First-principles data

Q: What does DFT-r2SCAN give for Sb2O3 in Fd-3m?
A: The density is 5.37 g/cc, the formation energy with respect to competing phases is -57 meV/atom and the energy of cohesion is 4.13 eV atom⁻¹.
In experiments on it, the density is 5.5 g/cm³ (senarmontite, 298 K). In experiments on Sb2O3 (phase not stated), the cohesive energy is 4.0547 eV per atom (0 K).

Task: estimate the DFT-r2SCAN result for a (100) slab of ScHf₄TaGe₄ in P4/m.
Answer: surface energy γ 1.62 J/m²

Q: What does r2SCAN+rVV10 give for PbHo5Te5 in C2/m?
A: The atomic volume is 30.9 Å³ per atom.

Task: estimate the DFT-HSE06 result for K3AsSe4 in Pnma.
Answer: computed direct gap Eg^dir 2.24 eV and computed energy gap including spin-orbit interaction 2.23 eV